* double perovskite LiLa2NbO6(101) slab: r²SCAN specific surface energy 0.94 J m-2
* orthorhombic ZrVIr(001) slab in Amm2, orthorhombic: r²SCAN specific surface energy 2.56 J m-2
* trigonal Mg6Zr2C(0001) slab in P-3m1, trigonal: r²SCAN specific surface energy 0.72 J m-2
* Ca23HgSb8(BO3)8 in P-6m2, (10-11) surface: r²SCAN specific surface energy 0.94 J m-2
* Zr3SnO8 in P-4m2, (100) surface: r²SCAN specific surface energy 1.17 J m-2
* trigonal Fe7Co2(10-10) slab in P-3m1, trigonal: r²SCAN specific surface energy 2.77 J m-2
* Ti18Al5Sn7N9 in P1, (001) surface: r²SCAN specific surface energy 0.77 J m-2
* monoclinic Zr4BN(201) slab in C2/m, monoclinic: r²SCAN specific surface energy 1.90 J m-2
* hexagonal Ti4WC4N(0001) slab in P6_3/mmc, hexagonal: r²SCAN specific surface energy 3.37 J m-2
* Mg2Ni2Ta2O9 in P-3c1, (10-10) surface: r²SCAN+U specific surface energy 1.31 J m-2
* orthorhombic CuHgSiPS2(010) slab in C222_1, orthorhombic: r²SCAN specific surface energy 0.33 J m-2
* Al3F11 in I41/amd, (001) surface: r²SCAN (remark: perhaps lowered by a distortion) specific surface energy 1.94 J m-2
* monoclinic Cd2Zn4(NH2)3F9(013) slab in P2_1, monoclinic: r²SCAN specific surface energy 0.31 J m-2
* Zr2Ru3OsSi2 in Pn-3m, (110) surface: r²SCAN (remark: may be polar) specific surface energy 2.21 J m-2
* tetragonal Fe4Co(100) slab in I4/mmm, tetragonal: r²SCAN specific surface energy 2.70 J m-2
* tetragonal MnGaN2(213) slab in I-42d, tetragonal: r²SCAN specific surface energy 1.56 J m-2
* orthorhombic TaPt2(101) slab in Pnma, orthorhombic: r²SCAN specific surface energy 2.07 J m-2
* Ge2MoO6 in C2/m, (010) surface: r²SCAN+rVV10 specific surface energy 1.30 J m-2
* CeIn(BO3)2 in R-3, (0001) surface: r²SCAN specific surface energy 1.09 J m-2
* Ce2Ta2C3 in C2/m, (101) surface: PBEsol specific surface energy 1.77 J m-2
* Zr3N4 in R-3m, (0001) surface: PBEsol specific surface energy 0.93 J m-2
* Mo2GaB2 in Pmmn, (001) surface: PBEsol specific surface energy 1.47 J m-2
* cubic iridium monosilicide(401) slab in P2_13, cubic: r²SCAN specific surface energy 1.63 J m-2
* triclinic iron(II) oxide(-121) slab in P-1, triclinic: r²SCAN+U+rVV10 specific surface energy 1.07 J m-2
* rhombohedral Ti6Ru6OsAl(11-26) slab in R-3m, rhombohedral: r²SCAN specific surface energy 3.11 J m-2
* BaGa2Se3S in Ama2, (110) surface: r²SCAN specific surface energy 0.27 J m-2
* hexagonal Al3TaN4(21-30) slab in P6_3mc, hexagonal: r²SCAN specific surface energy 2.17 J m-2
* BaSi7P10 in P1, (01-1) surface: r²SCAN+rVV10 specific surface energy 0.95 J m-2
* CdBeS2 in Pna21, (210) surface: r²SCAN specific surface energy 0.50 J m-2
* orthorhombic LiSn2O3(OH)3(102) slab in Pnma, orthorhombic: r²SCAN+rVV10 specific surface energy 1.14 J m-2
* rhombohedral Sr3Sc4O9(10-17) slab in R3, rhombohedral: r²SCAN specific surface energy 1.21 J m-2
* hexagonal DyCuO2(10-11) slab in P6_3/mmc, hexagonal: r²SCAN specific surface energy 1.18 J m-2